Calculated properties

SG4 gives the point defect Se_S[0] in N2 S2 Se1 Y4 (space group C2/m, no. 12) (27-atom cell, from the pure elements) (remark: doubtful: it includes the strain energy of another functional's geometry) a defect formation energy of 0.26 eV. BLYP predicts that the point defect V_Sb[0] in Al1 Ga3 P3 Sb1 (space group R3m, no. 160) (32-atom cell, from the pure elements) (remark: doubtful: it includes the strain energy of another functional's geometry) has a defect formation energy of 0.52 eV. DFT-PBEsol predicts that the point defect V_C[0] in C2 Ga1 Sb1 Sc4 (space group P-6m2, no. 187) (32-atom cell, from the pure elements) has a defect formation energy of 1.53 eV. DFT-r2SCAN predicts that the point defect V_O[0] (3-fold site) in Al1 O6 Sc3 (space group C2/m, no. 12) (40-atom cell, from the pure elements) has a defect formation energy of 6.71 eV. r2SCAN+rVV10 predicts that the point defect Nb_i[0] in C1 Nb2 Se2 (space group P-3m1, no. 164) (35-atom cell, from the pure elements) (remark: doubtful) has a defect formation energy of 1.16 eV. MACE-MPA-0 (machine-learned potential) predicts that the point defect Hg_Zn[0] (next to 2 Se and 2 Te) in Hg3 Se2 Te3 Zn2 (space group Cm, no. 8) (30-atom cell, from the pure elements) has a defect formation energy of 0.70 eV. BEEF-vdW gives a neutral Au-on-Zn antisite in Y4Au3Zn (space group P4/mmm) (32-atom cell, from the pure elements) (remark: doubtful: it includes the strain energy of another functional's geometry) a defect formation energy of -0.77 eV. DFT-r2SCAN gives the point defect Fe_Pd[0] (10-fold site) in Fe1 Pd5 Sb1 (space group P4/mmm, no. 123) (28-atom cell, from the pure elements) a defect formation energy of 1.00 eV. DFT-HSE06 predicts that the point defect Ta_V[0] in Fe4 Ta1 V1 (space group F-43m, no. 216) (24-atom cell, from the pure elements) (remark: doubtful: it includes the strain energy of another functional's geometry) has a defect formation energy of -0.29 eV. DFT-r2SCAN predicts that the point defect V_Mg[0] in Au6 Mg1 Pt1 (space group C2/m, no. 12) (32-atom cell, from the pure elements) has a defect formation energy of 2.67 eV. DFT-HSE06 predicts that the point defect V_Ba[0] in Ba1 La1 N1 O1 (space group Pmc21, no. 26) (32-atom cell, from the pure elements) has a defect formation energy of 4.97 eV. DFT-HSE06 gives the point defect V_In[0] in Ag1 In3 Rh2 Y3 (space group P31m, no. 157) (27-atom cell, from the pure elements) (remark: doubtful: it includes the strain energy of another functional's geometry) a defect formation energy of 1.13 eV. MACE-MPA-0 (machine-learned potential) gives a neutral Pb vacancy (site 1 of 2) in Pb6Se5Te (space group C2/m) (36-atom cell, from the pure elements) a defect formation energy of 1.61 eV. SevenNet-0 (machine-learned potential) predicts that a neutral C vacancy (next to 2 Hf and 4 Ti) in Hf3Ti2C2N3 (space group Imm2) (50-atom cell, from the pure elements) has a defect formation energy of 1.72 eV. PET-MAD-S 1.6 (machine-learned potential) predicts that the point defect Zn_Ca[0] (next to 6 Cu and 6 P) in Ca3 Cu2 P4 Zn2 (space group P-3m1, no. 164) (33-atom cell, from the pure elements) has a defect formation energy of 3.48 eV. r2SCAN+rVV10 predicts that a neutral Li interstitial in BaAl2S2Se2 (space group Cccm) (42-atom cell, from the pure elements) (remark: doubtful: it includes the strain energy of another functional's geometry) has a defect formation energy of 0.75 eV. PET-OMAD-S (machine-learned potential) gives the point defect V_Sn[0] (site 2 of 3) in Ga3 Mg1 Sn4 Sr2 (space group C222, no. 21) (30-atom cell, from the pure elements) (remark: doubtful) a defect formation energy of 0.11 eV. DFT-r2SCAN gives the point defect V_Cd[0] (next to 3 S and 1 Te) in ordered CdS0.5Te0.5 (space group Pmn21, no. 31) (32-atom cell, from the pure elements) a defect formation energy of 3.50 eV. DFT-r2SCAN gives the point defect In_Sc[0] (site 3 of 3) in ordered Sc0.75In0.25N (space group Cmmm, no. 65) (32-atom cell, from the pure elements) a defect formation energy of 4.58 eV. PET-OMat-S (machine-learned potential) predicts that the point defect V_Cr[0] in Cr3 Ga1 Se8 Ti1 (space group R3m, no. 160) (26-atom cell, from the pure elements) has a defect formation energy of 2.76 eV. DFT-r2SCAN gives the point defect Ta_Mo[0] in Mo1 Ta7 (space group R-3m, no. 166) (32-atom cell, Mo-rich) a defect formation energy of 0.38 eV. DFT (LDA) predicts that the point defect V_Sb[0] (site 2 of 2) in As1 Bi1 Sb2 Sc4 (space group P2/m, no. 10) (32-atom cell, from the pure elements) (remark: doubtful: it includes the strain energy of another functional's geometry) has a defect formation energy of 3.45 eV. rVV10 predicts that the point defect S_W[0] in Mo1 Nb1 S6 W1 (space group P3m1, no. 156) (36-atom cell, from the pure elements) has a defect formation energy of 5.64 eV. optPBE-vdW gives the point defect Si_Se[0] in a sheet of Se1 Si2 (24-atom cell, Se-rich) (remark: doubtful: it includes the strain energy of another functional's geometry) a defect formation energy of 2.05 eV.